Calculated properties

G0W0@ωB97X-D3(BJ)//ωB97X-D3(BJ) run on gaseous GeCl(NH2)2, name: diamidochlorogermanium (remark: not checked against measurements) finished: E_B of occupied level 1 (numbered from the HOMO, degenerate levels grouped) = 8.5 eV, E_B of occupied level 2 (numbered from the HOMO, degenerate levels grouped) = 10.3 eV, E_B of occupied level 3 (numbered from the HOMO, degenerate levels grouped) = 10.5 eV, E_B of occupied level 4 (numbered from the HOMO, degenerate levels grouped) = 11.2 eV, E_B of occupied level 5 (numbered from the HOMO, degenerate levels grouped) = 11.5 eV, E_B of occupied level 6 (numbered from the HOMO, degenerate levels grouped) = 11.8 eV
G0W0@ωB97X-D3(BJ)//ωB97X-D3(BJ) run on gaseous ScHEt2, name: diethylhydridoscandium (remark: not checked against measurements) finished: E_B of occupied level 1 (numbered from the HOMO, degenerate levels grouped) = 8.5 eV, E_B of occupied level 2 (numbered from the HOMO, degenerate levels grouped) = 8.6 eV, E_B of occupied level 3 (numbered from the HOMO, degenerate levels grouped) = 9.5 eV, E_B of occupied level 4 (numbered from the HOMO, degenerate levels grouped) = 12.6 eV, E_B of occupied level 5 (numbered from the HOMO, degenerate levels grouped) = 13.2 eV, E_B of occupied level 6 (numbered from the HOMO, degenerate levels grouped) = 14.9 eV
G0W0@ωB97X-D3(BJ)//ωB97X-D3(BJ) run on gaseous Ir(dmae)2, name: bis(2-dimethylaminoethoxo)iridium (remark: not checked against measurements) finished: E_B of occupied level 1 (numbered from the HOMO, degenerate levels grouped) = 6.2 eV, E_B of occupied level 2 (numbered from the HOMO, degenerate levels grouped) = 6.3 eV, E_B of occupied level 3 (numbered from the HOMO, degenerate levels grouped) = 6.6 eV, E_B of occupied level 4 (numbered from the HOMO, degenerate levels grouped) = 6.8 eV, E_B of occupied level 5 (numbered from the HOMO, degenerate levels grouped) = 7.0 eV, E_B of occupied level 6 (numbered from the HOMO, degenerate levels grouped) = 8.6 eV
G0W0@ωB97X-D3(BJ)//ωB97X-D3(BJ) run on gaseous Hguan, name: N,N'-diisopropyl-N'',N''-dimethylguanidine finished: E_B of occupied level 1 (numbered from the HOMO, degenerate levels grouped) = 8.2 eV, E_B of occupied level 2 (numbered from the HOMO, degenerate levels grouped) = 8.8 eV, E_B of occupied level 3 (numbered from the HOMO, degenerate levels grouped) = 9.1 eV, E_B of occupied level 4 (numbered from the HOMO, degenerate levels grouped) = 11.3 eV, E_B of occupied level 5 (numbered from the HOMO, degenerate levels grouped) = 12.2 eV, E_B of occupied level 6 (numbered from the HOMO, degenerate levels grouped) = 12.5 eV
G0W0@ωB97X-D3(BJ)//ωB97X-D3(BJ) run on gaseous AsOI, name: iodooxoarsenic finished: E_B of occupied level 1 (numbered from the HOMO, degenerate levels grouped) = 10.1 eV, E_B of occupied level 2 (numbered from the HOMO, degenerate levels grouped) = 10.1 eV, E_B of occupied level 3 (numbered from the HOMO, degenerate levels grouped) = 10.3 eV, E_B of occupied level 4 (numbered from the HOMO, degenerate levels grouped) = 12.9 eV, E_B of occupied level 5 (numbered from the HOMO, degenerate levels grouped) = 13.5 eV, E_B of occupied level 6 (numbered from the HOMO, degenerate levels grouped) = 18.4 eV
G0W0@ωB97X-D3(BJ)//ωB97X-D3(BJ) run on gaseous ZrCl2(NH2)2, name: diamidodichlorozirconium (remark: not checked against measurements) finished: E_B of occupied level 1 (numbered from the HOMO, degenerate levels grouped) = 10.1 eV, E_B of occupied level 2 (numbered from the HOMO, degenerate levels grouped) = 10.5 eV, E_B of occupied level 3 (numbered from the HOMO, degenerate levels grouped) = 11.6 eV, E_B of occupied level 4 (numbered from the HOMO, degenerate levels grouped) = 11.9 eV, E_B of occupied level 5 (numbered from the HOMO, degenerate levels grouped) = 12.6 eV, E_B of occupied level 6 (numbered from the HOMO, degenerate levels grouped) = 13.6 eV
G0W0@ωB97X-D3(BJ)//ωB97X-D3(BJ) run on gaseous SbH2(NEtMe), name: (ethylmethylamido)dihydridoantimony finished: E_B of occupied level 1 (numbered from the HOMO, degenerate levels grouped) = 8.4 eV
G0W0@ωB97X-D3(BJ)//ωB97X-D3(BJ) run on gaseous VF4, name: vanadium tetrafluoride (remark: not checked against measurements; a structure keeps a stray imaginary mode) finished: E_B of occupied level 1 (numbered from the HOMO, degenerate levels grouped) = 11.2 eV, E_B of occupied level 2 (numbered from the HOMO, degenerate levels grouped) = 15.6 eV, E_B of occupied level 3 (numbered from the HOMO, degenerate levels grouped) = 16.3 eV, E_B of occupied level 4 (numbered from the HOMO, degenerate levels grouped) = 16.8 eV, E_B of occupied level 5 (numbered from the HOMO, degenerate levels grouped) = 17.2 eV, E_B of occupied level 6 (numbered from the HOMO, degenerate levels grouped) = 17.5 eV
G0W0@ωB97X-D3(BJ)//ωB97X-D3(BJ) run on gaseous Y(OH), name: hydroxoyttrium (remark: not checked against measurements) finished: E_B of occupied level 1 (numbered from the HOMO, degenerate levels grouped) = 6.0 eV, E_B of occupied level 2 (numbered from the HOMO, degenerate levels grouped) = 12.0 eV, E_B of occupied level 3 (numbered from the HOMO, degenerate levels grouped) = 16.4 eV, E_B of occupied level 4 (numbered from the HOMO, degenerate levels grouped) = 29.3 eV, E_B of occupied level 5 (numbered from the HOMO, degenerate levels grouped) = 33.9 eV
G0W0@ωB97X-D3(BJ)//ωB97X-D3(BJ) run on gaseous MoCl2(NH2), name: amidodichloromolybdenum (remark: not checked against measurements) finished: E_B of occupied level 1 (numbered from the HOMO, degenerate levels grouped) = 8.7 eV, E_B of occupied level 2 (numbered from the HOMO, degenerate levels grouped) = 9.3 eV, E_B of occupied level 3 (numbered from the HOMO, degenerate levels grouped) = 9.3 eV, E_B of occupied level 4 (numbered from the HOMO, degenerate levels grouped) = 10.8 eV, E_B of occupied level 5 (numbered from the HOMO, degenerate levels grouped) = 11.7 eV, E_B of occupied level 6 (numbered from the HOMO, degenerate levels grouped) = 11.7 eV
G0W0@ωB97X-D3(BJ)//ωB97X-D3(BJ) run on gaseous SiMe3(NH2), name: aminotrimethylsilane finished: E_B of occupied level 1 (numbered from the HOMO, degenerate levels grouped) = 9.5 eV, E_B of occupied level 2 (numbered from the HOMO, degenerate levels grouped) = 10.9 eV, E_B of occupied level 3 (numbered from the HOMO, degenerate levels grouped) = 11.2 eV, E_B of occupied level 4 (numbered from the HOMO, degenerate levels grouped) = 12.7 eV, E_B of occupied level 5 (numbered from the HOMO, degenerate levels grouped) = 13.6 eV, E_B of occupied level 6 (numbered from the HOMO, degenerate levels grouped) = 13.8 eV
G0W0@ωB97X-D3(BJ)//ωB97X-D3(BJ) run on gaseous ZnCl(StBu), name: (tert-butanethiolato)chlorozinc finished: E_B of occupied level 1 (numbered from the HOMO, degenerate levels grouped) = 9.1 eV